rhombohedral HfTiNi2Ge2 [R3m, #160]
functional: HSE06
computed band-gap energy: 0.78 eV

monoclinic Au2Ga2SeS3 [Cm, #8]
functional: r2SCAN
computed band-gap energy: 1.85 eV

monoclinic Ba4SrAu2S7O [Cm, #8]
functional: r2SCAN+SOC
computed band-gap energy: 0.61 eV

orthorhombic Al3P2As [Imm2, #44]
functional: HSE06
computed band-gap energy: 2.17 eV